Calculations on Y on Zr's site in Zr (P63/mmc) with r²SCAN yield a magnetic moment of Y of 0 μB, a relaxation volume of 6.5 Å³ and a shortest Y-Zr distance of 3.24 Å.